Simulation summary

formula & symmetry & functional & bulk elastic modulus [GPa] \\
\hline
NbRh$_5$ & Cmmm & DFT (PBEsol) & 281 \\
HfCu3S4 & P-43m & MACE-MPA-0 (machine-learned potential) & 31 \\
CuPt$_4$ & I4/mmm & PET-OMat-S (machine-learned potential) & 214 \\
In2Al3As4Sb & R3m & DFT (PBEsol) & 60 \\
AlGe$_5$Ni$_4$Rh$_2$ & I4/mmm & DFT (PBEsol) & 174 \\
pseudocubic Si3P4 & P-43m & MACE-MPA-0 (machine-learned potential) & 73 \\
AuCa$_2$CuSn$_2$Zn$_4$ & Amm2 & r2SCAN meta-GGA & 68 \\
Pb3Zn2Se2Te3 & Cm & DFT (PBEsol) & 21 \\
Hg2SnGeAsP3 & P1 & DFT (PBEsol) & 67 \\
BiInO$_2$S & P4mm & DFT (PBEsol) & 92 \\
Hg$_3$SSe$_2$ & Cmc2$_1$ & PET-MAD-S 1.6 (machine-learned potential) & 49 \\
ordered SrMg$_{0.5}$Zn$_{0.5}$ & P4/mmm & HISS & 21 \\
ordered MgS$_{0.25}$Te$_{0.75}$ & Pmn2$_1$ & DFT (PBEsol) & 41 \\
Cu$_4$SnZn & F$\bar{4}$3m & PET-MAD-S 1.6 (machine-learned potential) & 116 \\
F$_5$InSn & Immm & DFT (PBEsol) & 29 \\
MnNbPt2 & P4/mmm & PET-OMat-S (machine-learned potential) & 188 \\
HgSeSn & P3m1 & DFT (PBEsol) & 29 \\
AuCuZnAl & F-43m & HSE06 hybrid DFT & 125 \\
FH$_2$K$_2$Na & Cm & DFT (PBEsol) & 21 \\
Ba2GaTaO6 & Fm-3m & MACE-MPA-0+D3(BJ) (machine-learned potential) & 155 \\
AuPS$_2$ & Pm & vdW-DF2 & 24 \\
AsCsMg$_4$P$_2$ & P4/mmm & DFT (PBEsol) & 30 \\
GeKSb & P3m1 & DFT (PBEsol) & 29 \\
Mg3Sc3Zn2Al & P-62m & HSE06 hybrid DFT & 62 \\